DFT results

| compound | space group | case | functional | Seebeck coefficient at 900 K (doping 1e+18 per cm³) [μV/K] | Seebeck coefficient at 900 K (doping 1e+19 per cm³) [μV/K] | Seebeck coefficient at 900 K (doping 1e+20 per cm³) [μV/K] | Seebeck coefficient at 900 K (doping 1e+21 per cm³) [μV/K] |
|---|---|---|---|---|---|---|---|
| AlGaMgTe4 | I-4 | positive charge carriers (holes) | r2SCAN + spin-orbit coupling | 691 | 494 | 299 | 127 |
| K2CuP | Cmcm | electrons | HSE06 + spin-orbit coupling | -556 | -360 | -181 | -85 |